Relaxed structures from a DFT study of these cases:
- triisobutylaluminium adsorbed on a full inhibitor layer of butanethiol (bound by BuSH → C4H9S* + ½ H2; 5.7 per nm²) on bare Ru(0001)
- the reaction Al(iBu)3 → C12H26Al* + H* (by C-H scission; Al(iBu)3 = triisobutylaluminium) at a full inhibitor layer of butanethiol (bound by BuSH → C4H9S* + ½ H2; 5.7 per nm²) on bare Ru(0001)
- the reaction [C4H9S]* + Al(iBu)3 → iBu* + [C4H9S]Al(iBu)2 (Al(iBu)3 = triisobutylaluminium) at a full inhibitor layer of butanethiol (bound by BuSH → C4H9S* + ½ H2; 5.7 per nm²) on bare Ru(0001)
- the reaction Al(iBu)3 → Al(iBu)2* + iBu* (Al(iBu)3 = triisobutylaluminium) at a full inhibitor layer of butanethiol (bound by BuSH → C4H9S* + ½ H2; 5.7 per nm²) on bare Ru(0001)
- triisobutylaluminium adsorbed on a full inhibitor layer of butanethiol (bound by BuSH → C4H9S* + ½ H2; 5.7 per nm²), less one molecule per cell, on bare Ru(0001)
- the reaction Al(iBu)3 → C12H26Al* + H* (by C-H scission; Al(iBu)3 = triisobutylaluminium) at a full inhibitor layer of butanethiol (bound by BuSH → C4H9S* + ½ H2; 5.7 per nm²), less one molecule per cell, on bare Ru(0001)
- the reaction [C4H9S]* + Al(iBu)3 → iBu* + [C4H9S]Al(iBu)2 (Al(iBu)3 = triisobutylaluminium) at a full inhibitor layer of butanethiol (bound by BuSH → C4H9S* + ½ H2; 5.7 per nm²), less one molecule per cell, on bare Ru(0001)
- the reaction Al(iBu)3 → Al(iBu)2* + iBu* (Al(iBu)3 = triisobutylaluminium) at a full inhibitor layer of butanethiol (bound by BuSH → C4H9S* + ½ H2; 5.7 per nm²), less one molecule per cell, on bare Ru(0001)

They can include metastable forms and reference structures, such as a clean host or a free molecule. Learned potentials proposed many of the starting structures, and made any amorphous part.

A molecule (AlC12H27S), relaxed in r2SCAN+rVV10:
41
AlC12H27S
C -4.087 2.77 0.328
C -2.905 2.443 1.231
C -2.656 0.946 1.397
C -2.419 0.186 0.099
S -0.993 0.855 -0.856
H -4.996 2.265 0.665
H -4.288 3.843 0.318
H -3.9 2.467 -0.704
H -3.07 2.874 2.222
H -2.001 2.914 0.836
H -1.801 0.791 2.061
H -3.525 0.488 1.887
H -3.287 0.256 -0.558
H -2.246 -0.869 0.305
Al 0.404 -0.821 -1.036
C -0.214 -2.002 2.155
C 0.501 -2.864 1.12
C 2.008 -2.635 1.195
C -0.035 -2.596 -0.298
H -1.292 -2.177 2.146
H 0.152 -2.205 3.164
H -0.049 -0.938 1.951
H 0.312 -3.915 1.375
H 2.403 -2.9 2.178
H 2.541 -3.222 0.444
H 2.25 -1.579 1.023
H -1.114 -2.788 -0.324
H 0.411 -3.325 -0.989
C 2.057 1.911 -2.599
C 2.831 0.755 -1.976
C 3.204 1.071 -0.531
C 2.058 -0.568 -2.067
H 2.65 2.828 -2.593
H 1.783 1.692 -3.633
H 1.135 2.11 -2.044
H 3.768 0.645 -2.54
H 3.779 0.258 -0.081
H 3.8 1.984 -0.461
H 2.301 1.223 0.073
H 1.816 -0.776 -3.12
H 2.714 -1.395 -1.762
